Calculated properties

With r2SCAN ΔSCF on r2SCAN+rVV10 geometries, we obtain for a surface Ge atom (bonded to 4 Ge, and to Al of the adsorbate; 1.9 Å below the adsorbate-free surface's top heavy atom) beside the adsorbed product of the step AlMe2* → AlMe* + Me* (earlier: AlMe3 monomer dissociates at its bond to Me) on clean Ge(100)-p(2×2) with buckled dimers (0.78 nm⁻² coverage) (remark: its lab check passed, but had no case like this; a 3p hole stands in for the 3d one; the product may have lower forms) a core-level Ge 3d5/2 binding energy (from the vacuum level of the adsorbate-free surface, calibrated to one measured line) of 33.52 eV, a core-level Ge 3d5/2 binding-energy shift (relative to the substrate's own line) of -0.28 eV, an initial-state part of the Ge 3d5/2 shift (relative to the substrate's own line) of -0.25 eV and a final-state (screening) part of the Ge 3d5/2 shift (relative to the substrate's own line) of -0.03 eV.

Calculations on a surface Ge atom (bonded to 3 Si, and to Sn of the adsorbate; 1.5 Å below the adsorbate-free surface's top heavy atom) beside reacted Sn(NMe2)4 (turned into C8H26N4Sn (with H2 from the slab, on Ge)) on (OH + H)/Si0.5Ge0.5(100) (Si–OH and Ge–H on each dimer, alternate sides of the row) (0.82 nm⁻² coverage) with r2SCAN ΔSCF on r2SCAN+rVV10 geometries (remark: its lab check passed, but had no case like this; one random arrangement of the alloy; a 3p hole stands in for the 3d one; other products may be lower) yield a core-level Ge 3d5/2 binding energy (from the vacuum level of the adsorbate-free surface, calibrated to one measured line) of 33.49 eV, a core-level Ge 3d5/2 binding-energy shift (relative to the substrate's own line) of 0.17 eV, an initial-state part of the Ge 3d5/2 shift (relative to the substrate's own line) of 0.16 eV and a final-state (screening) part of the Ge 3d5/2 shift (relative to the substrate's own line) of 0.01 eV.

Calculations on a Ge atom (bonded to 4 N) of intact adsorbed Ge(NMe2)4 on clean Cu(111) surface (1.14 nm⁻² coverage) with RPBE ΔSCF on r2SCAN+rVV10 geometries (remark: its lab check passed, but had no case like this; a 3p hole stands in for the 3d one; the hole is probably overscreened in this small cell) yield a core-level Ge 3d5/2 binding energy (from the Fermi level, calibrated to one measured line) of 31.79 eV.